{"compound": "NbNi9Sb2", "space_group": "No. 123", "method": "r²SCAN", "per-atom electron population of the occupied Sb(5p) states": 3.6, "normalized first moment of the occupied Sb 5p projected density of states about EF [eV]": -5.39}
{"compound": "As4CoMn3", "space_group": "No. 10", "method": "r²SCAN", "formation energy [eV per atom]": -0.36}
{"compound": "K2PbNpO6", "space_group": "Fm-3m", "method": "r²SCAN", "formation energy [eV per atom]": -2.19}
{"compound": "AuCaSn", "space_group": "No. 62", "method": "r²SCAN", "per-atom electron population of the occupied Au(5d) states": 9.7, "normalized first moment of the occupied Au 5d projected density of states about EF [eV]": -4.96, "per-atom electron population of the occupied Sn(5s) states": 1.6, "normalized first moment of the occupied Sn 5s projected density of states about EF [eV]": -7.65, "per-atom electron population of the occupied Sn(5p) states": 3.6, "normalized first moment of the occupied Sn 5p projected density of states about EF [eV]": -2.71}
{"compound": "AuPd2Zn3", "space_group": "No. 123", "method": "r²SCAN", "modulus of rigidity (G) [GPa]": 34.2, "modulus of elasticity in tension [GPa]": 95.5, "ν": 0.39, "calculated density [g/cm^3]": 11.6, "K [GPa]": 150, "elastic anisotropy (universal index)": 4.5}
{"compound": "CsNpTe3Zn", "space_group": "No. 63", "method": "r2SCAN+rVV10", "shortest Zn–Te bond length [angstrom]": 2.64, "shortest Np–Te bond length [angstrom]": 3.13, "shortest Cs–Te bond length [angstrom]": 3.81}
{"compound": "Mn2Zr3S8", "space_group": "C2/m", "method": "r²SCAN", "dE_g/dP [meV/GPa]": -40.2, "calculated dE_g/d ln V [eV]": 2.17, "calculated direct band gap deformation potential ∂Eg,dir/∂ln V [eV]": 2.11, "logarithmic volume derivative of the magnetic moment": 0.14, "K [GPa]": 54.1}
{"compound": "Am3O6Rb2", "space_group": "No. 12", "method": "r²SCAN", "formation energy [eV per atom]": -2.70}